Na<sub>4</sub>S<sub>3</sub>SeSr<sub>2</sub> (Cm) / DFT-PBEsol / mean distance from S to its 7 nearest neighbours: 2.899 Å / mean distance from Se to its 7 nearest neighbours: 2.956 Å